compound  system  functional  remark  (0/2-) thermodynamic transition level below the conduction band edge [eV]  (0/-) thermodynamic transition level below the conduction band edge [eV]  (-/2-) thermodynamic transition level below the conduction band edge [eV]
molecule of O2 occupying an interstice of the amorphous InGaZnO4 network  cavity-adjacent position occupied in the 0 charge state by spin-triplet O2, both O atoms uncoordinated by metal  DFT-r2SCAN  a learned potential made the glass; not checked against measurements, and a related check on crystals missed; one site in one model; includes a lasting rearrangement of the glass  0.29  0.30  0.28